Compound & Symmetry & Case & Functional & Remark & Result \\
\hline
pseudomorphic Mg on TiN(111) with a full monolayer of O on the next N sites & - & θ = 3 ML & r2SCAN+rVV10 & an idealized termination & work function 3.86 eV; shortest distance from the first layer to substrate O 2.14 Å; magnitude of the top layer's Hirshfeld spin moment per atom 0.00 μB \\
bare ruthenium(0001) & - & reaction HfCp(NMe2)3 → C11H22HfN3* + H* (by C-H scission; HfCp(NMe2)3 = (cyclopentadienyl)tris(dimethylamido)hafnium) at a full inhibitor layer of trichloro(propyl)silane (bound by Si(nPr)Cl3 → SiC3H7Cl* + 2 Cl*; 1.3 per nm²), less one molecule per cell,, cell footprint 1.57 nm² & rev-vdW-DF2//r2SCAN+rVV10 & not checked against measurements; the inhibitors move aside, over an unknown barrier & transition-state energy (relative to the separated reactants) -2.58 eV; activation barrier (from the adsorbed state) 0.38 eV; shift of the transition-state energy by the inhibitor (inhibited less uninhibited surface, each at its best site) -0.25 eV; reaction energy (from the separated reactants to the adsorbed products) -3.47 eV \\
(Cr_MoV_S) pair in suspended monolayer 2H-MoS$_2$ & - & - & HSE06 & the spin is unsure; such sites, shapes and spins missed their lab check & net spin moment (charge 0) 2 μB \\
alpha-quartz silica & P3$_2$21 & C$_{\mathrm{Si}}$-Vac$_{\mathrm{Si}}$, charge -3, spin 1/2, about C1 symmetry, nucleus: Si with 4 O at 1.60 to 1.62 Å, part of the defect, 4.0 Å from the atom with the most spin & PBEsol on HSE06 geometries & HSE06, which gave the structure, may spread the hole too far & net spin on the atom (in its Voronoi cell) 0.000 electrons \\